AlIr (No. 221), sulfur trapped by the iridium vacancy, S with 8 Al and 1 Ir neighbors, incl. vacancy formation, μ_S from H2S with H2 released, μ_Ir from pure Ir
functional: DFT (r2SCAN)
remark: not checked against measurements; the real crystal is probably full of vacancies, unlike this ideal one
solution energy (without zero-point energy): 4.09 eV
solution energy (with zero-point energy): 4.00 eV

ZrB2 (P6/mmm), interstitial H, most stable site, H next to 1 B, H taken from H2 gas
functional: DFT (r2SCAN)
remark: not checked against measurements
solution energy (without zero-point energy): 1.44 eV
solution energy (with zero-point energy): 1.57 eV

organosilicate glass (SiCOH) with CH3/Si = 2/3 (Si27C18O45H54 model), one HCl molecule, site of lowest insertion energy in one supercell, nearest atom of the unperturbed glass 2.93 Å from its center, tightest contact H–O 1.85 Å
functional: PBE0-D3(BJ) on r2SCAN+rVV10 geometries
remark: not checked against measurements; the glass is a bond-switching model
solution energy (from the free gas, negative if bound): -0.43 eV

sp²-bonded a-BN, one HF molecule, site of lowest insertion energy in one supercell, nearest atom of the unperturbed glass 2.67 Å from its center, tightest contact H–N 1.68 Å
functional: r2SCAN+rVV10
remark: not checked against measurements; the glass is a bond-switching model; for the intact gas, which may also react with the glass
solution energy (from the free gas, negative if bound): -0.62 eV
zero-point correction to the solution energy: 0.07 eV

TiN (Fm-3m), Pt on N's site, rich limits set by the pure elements or spontaneous vacancies, ignoring other compounds
functional: RPBE on r2SCAN geometries
remark: not checked against measurements
solution energy (Ti-rich, Pt from bulk Pt): 4.01 eV
solution energy (N-rich, Pt from bulk Pt): 5.78 eV

an extra Bi atom in organosilicate glass (SiCOH) with one methyl group to each Si, charge 0, mean over cells' lowest sites
functional: r2SCAN+rVV10 on r2SCAN geometries
remark: not checked against measurements; the glass is a bond-switching model
solution energy (against bulk Bi): 2.24 eV
solution energy (against a free Bi atom): -0.31 eV

interstitial Mo in amorphous La2O3, charge +4, Fermi level at the gap centre, ⟨lowest-energy site⟩ averaged over the simulation cells
functional: DD-PBE0 on r2SCAN geometries
remark: not checked against measurements; a learned potential made the glass; the glass settled further in some cells; this method may prefer other sites
solution energy (against a free Mo atom): -5.99 eV

IrO2 (No. 136), Ru-for-O substitution
functional: DFT (r2SCAN)
remark: not checked against measurements
solution energy (against bulk Ru and O2): 6.49 eV

single Ru interstitial in H-free a-SiOC containing 9% C, charge -1, Fermi level at the gap centre, ⟨lowest-energy site⟩ averaged over the simulation cells
functional: DFT (r2SCAN)
remark: not checked against measurements; the glass is a bond-switching model
solution energy (against bulk Ru): 4.26 eV
solution energy (against a free Ru atom): -2.02 eV

Al3Ti (No. 139), Ag-for-Al substitution, lowest-energy inequivalent site
functional: optB86b-vdW on r2SCAN geometries
remark: not checked against measurements
solution energy (against bulk Ag and bulk Al): 0.97 eV

TiC (No. 225), Co interstitial
functional: DFT (r2SCAN)
remark: not checked against measurements
solution energy (against bulk Co): 5.61 eV

HfN (No. 225), Ti interstitial
functional: DFT (r2SCAN)
remark: not checked against measurements
solution energy (against bulk Ti): 9.24 eV

single Co impurity in OSG (SiCOH) with a CH3/Si ratio of 1, charge state 0, averaged over the lowest-energy site in each cell
functional: DD-PBE0 on r2SCAN geometries
remark: not checked against measurements; the glass is a bond-switching model; this method may prefer other sites
solution energy (against a free Co atom): -0.12 eV

WN (No. 221), Si-for-W substitution, chemical potentials bounded by the elemental phases or spontaneous vacancy formation, competing compounds not considered
functional: DFT (r2SCAN)
remark: not checked against measurements
solution energy (W-rich, Si from bulk Si): 2.49 eV
solution energy (N-rich, Si from bulk Si): 1.54 eV

Hf (No. 194), one oxygen atom captured by a single vacancy, relative to the vacancy-free host, O adjacent to 5 Hf, H2O as O source and H2 as by-product
functional: PBEsol on rescaled r2SCAN geometries
remark: not checked against measurements; a site further from the vacancy may bind it more
solution energy (without zero-point energy): -0.74 eV
solution energy (with zero-point energy from r2SCAN): -0.97 eV

Ru (P63/mmc), B trapped at a vacancy, B next to 8 Ru, including the vacancy's formation, B taken from α-rhombohedral B
functional: PBEsol on rescaled r2SCAN geometries
remark: not checked against measurements
solution energy (without zero-point energy): 1.99 eV

OSG network (SiCOH) of composition Si30C10O55H30 with a third as many CH3 groups as silicon atoms, one H2 molecule, site of lowest insertion energy in one supercell, nearest atom of the unperturbed glass 3.01 Å from its center, tightest contact H–O 2.67 Å
functional: rev-vdW-DF2 on r2SCAN+rVV10 geometries
remark: not checked against measurements; the glass is a bond-switching model
solution energy (from the free gas, negative if bound): -0.12 eV

AlTiN2 (No. 141), Mn interstitial, alloy with an ordered atomic arrangement
functional: RPBE on r2SCAN geometries
remark: not checked against measurements
solution energy (against bulk Mn): 6.97 eV

TiSi2 (Fddd), Nb on Ti's site, rich limits set by the pure elements or spontaneous vacancies, ignoring other compounds
functional: PBEsol on r2SCAN geometries
remark: not checked against measurements
solution energy (Ti-rich, Nb from bulk Nb): -0.03 eV
solution energy (Si-rich, Nb from bulk Nb): -2.04 eV

Si3N4 with an amorphous structure, one He atom, site of lowest insertion energy in one supercell, nearest atom of the unperturbed glass 2.7 Å from its center, tightest contact He–N 2.72 Å
functional: r2SCAN on r2SCAN+rVV10 geometries
remark: not checked against measurements; a learned potential made the glass
solution energy (from the free gas, negative if bound): 0.14 eV

MoSi2 (No. 139), Ge-for-Mo substitution
functional: DFT (r2SCAN)
remark: not checked against measurements; may not be converged with the cell's size
solution energy (against bulk Ge and bulk Mo): 6.28 eV

extra La atom in amorphous SiO2 with one OH group per six Si, charge +3, Fermi level at the gap centre, ⟨lowest-energy site⟩ averaged over the simulation cells
functional: r2SCAN+rVV10 on r2SCAN geometries
remark: not checked against measurements; the glass is a bond-switching model
solution energy (against bulk La): -1.40 eV
solution energy (against a free La atom): -5.62 eV

Si4O5N2 with an amorphous structure, one CH4 molecule, site of lowest insertion energy in one supercell, nearest atom of the unperturbed glass 2.63 Å from its center, tightest contact H–O 2.17 Å
functional: rev-vdW-DF2 on r2SCAN+rVV10 geometries
remark: not checked against measurements; a learned potential made the glass
solution energy (from the free gas, negative if bound): 0.19 eV

AlNi (No. 221), Pt-for-Ni substitution, chemical potentials bounded by the elemental phases or spontaneous vacancy formation, competing compounds not considered
functional: optB86b-vdW on r2SCAN geometries
remark: not checked against measurements
solution energy (Ni-rich, Pt from bulk Pt): -0.47 eV
solution energy (Al-rich, Pt from bulk Pt): -1.53 eV

interstitial Sr in amorphous InGaZnO4, charge +2, Fermi level at the gap centre, ⟨lowest-energy site⟩ averaged over the simulation cells
functional: DD-PBE0 on r2SCAN geometries
remark: not checked against measurements; a learned potential made the glass
solution energy (against a free Sr atom): -7.63 eV

interstitial La in a-C:H (36 at.% H), charge +1, Fermi level at the gap centre, ⟨lowest-energy site⟩ averaged over the simulation cells
functional: DD-PBE0 on r2SCAN geometries
remark: not checked against measurements; the glass is a bond-switching model; the glass settled further in some cells
solution energy (against a free La atom): -3.10 eV

Mo2C (No. 60), Cu-for-C substitution
functional: PBEsol on r2SCAN geometries
remark: not checked against measurements
solution energy (against bulk Cu and diamond): 4.70 eV

interstitial Co in amorphous Al2O3, charge +2, Fermi level at the gap centre, ⟨lowest-energy site⟩ averaged over the simulation cells
functional: DFT (r2SCAN)
remark: not checked against measurements; a learned potential made the glass
solution energy (against bulk Co): 1.25 eV
solution energy (against a free Co atom): -3.37 eV

interstitial metal atom, Sr, in a-SiN:H with hydrogen concentration of 20 at.%, charge +2, Fermi level at the gap centre, ⟨lowest-energy site⟩ averaged over the simulation cells
functional: HSE06 on r2SCAN geometries
remark: not checked against measurements; the glass is a bond-switching model; the guest binds to a flaw of the glass in some cells
solution energy (against a free Sr atom): -3.32 eV

a-Si:H (10% H, H12Si108 cell), one N2 molecule, site of lowest insertion energy in one supercell, nearest atom of the unperturbed glass 2.48 Å from its center, tightest contact N–H 2.52 Å
functional: PBE0-D3(BJ) on r2SCAN+rVV10 geometries
remark: not checked against measurements; a learned potential made the glass; for the intact gas, which may also react with the glass
solution energy (from the free gas, negative if bound): -0.19 eV

interstitial Ru in amorphous Ga2O3, charge +1, Fermi level at the gap centre, ⟨lowest-energy site⟩ averaged over the simulation cells
functional: DFT (r2SCAN)
remark: not checked against measurements; a learned potential made the glass; an electronic state is unsure
solution energy (against bulk Ru): 1.32 eV
solution energy (against a free Ru atom): -4.95 eV

a-SiCN:H (21 at.% H, Si46N32C26H28), one N2 molecule, site of lowest insertion energy in one supercell, nearest atom of the unperturbed glass 1.79 Å from its center, tightest contact N–H 2.41 Å
functional: PBE0-D3(BJ) on r2SCAN+rVV10 geometries
remark: not checked against measurements; the glass is a bond-switching model; bonds of the glass change; for the intact gas, which may also react with the glass; counted from a lower form of the glass
solution energy (from the free gas, negative if bound): -0.25 eV